Simulation summary

## AlBO6S in P1
HSE06 results
E_form: -2.1 eV per atom

## H2O3Si2 in I2_13
r²SCAN results
E_form: -1.9 eV per atom

## AlMgY in P-62m
GGA-PBE results
E_form: -0.3 eV per atom

## CLi7Pr2 in P2/m
r2SCAN+rVV10 results
E_form: 0.0 eV per atom

## CLi5Nd4 in I4mm
r2SCAN+rVV10 results
E_form: 0.0 eV per atom

## IrAu3Zn5 in I4mm
r²SCAN results
E_form: -0.2 eV per atom

## fluorite-type F2Ra
r²SCAN results
E_form: -4.1 eV per atom

## BaNiO6PoSr in I-4
r2SCAN+U results
E_form: -2.0 eV per atom

## AlC3Nb4 MAX phase
r²SCAN results
E_form: -0.7 eV per atom

## BaBiSe2F in P4/nmm
r2SCAN+rVV10 results
E_form: -2.0 eV per atom

## F5MnRb in P4/m
r2SCAN+U results
E_form: -2.7 eV per atom

## CrF6Pd in I4/m
r2SCAN+U results
E_form: -2.2 eV per atom